glassy Si24.2Mg17.5O43.1N15.2 by r2SCAN+rVV10 (remark: a learned potential made the glass) → density 2.81 g/cm³
glassy Al-Hf-Si-O (cation ratio Al:Hf:Si = 47:35:18) by r2SCAN+rVV10 (remark: a learned potential made the glass) → density 5.48 g/cm³
glassy silver-germanium-selenium-sulfur (5 at.% Ag, 17 at.% Ge, 50 at.% Se and 28 at.% S) by r2SCAN+rVV10 (remark: a learned potential made the glass) → density 3.91 g/cm³
glassy Zr-Ta-Nb-Ge-O (cation ratio Zr:Ta:Nb:Ge = 35:28:27:10) by r2SCAN+rVV10 (remark: a learned potential made the glass) → density 5.72 g/cm³
glassy Zr-Sc-Hf-Al-O (cation ratio Zr:Sc:Hf:Al = 46:22:18:14) by r2SCAN+rVV10 (remark: a learned potential made the glass) → density 5.66 g/cm³
glassy Ta-Y-Hf-O (cation ratio Ta:Y:Hf = 58:37:5) by r2SCAN+rVV10 (remark: a learned potential made the glass) → density 7.17 g/cm³
amorphous W76Mo24 by r2SCAN (remark: a learned potential made the glass; some cells are partly ordered) → density 16.5 g/cm³
glassy Al/Ta-doped SiO2 (11 cation % Al and 11 cation % Ta) by a learned potential → density 2.756 g/cm³, number density 64.819 atoms/nm³, mean coordination of the cations 4.106
glassy silicon-tellurium (28 at.% Si and 72 at.% Te) by r2SCAN+rVV10 (remark: a learned potential made the glass) → density 4.55 g/cm³
glassy Ta-Ti-O (cation ratio Ta:Ti = 51:49) by r2SCAN+rVV10 (remark: a learned potential made the glass) → density 6.12 g/cm³
amorphous As17Te83 by r2SCAN+rVV10 (remark: a learned potential made the glass) → density 5.57 g/cm³
glassy Ti-Si-Ge-La-O (cation ratio Ti:Si:Ge:La = 70:15:9:6) by r2SCAN+rVV10 (remark: a learned potential made the glass) → density 3.83 g/cm³